Compound, Space group, Theory, g(EF) [per eV per atom]
Fe2 In1 Ti1, P4/mmm, r2SCAN, 0.83
Ge2 Pt1 Rh1 Zn4, P-6m2, r2SCAN, 0.19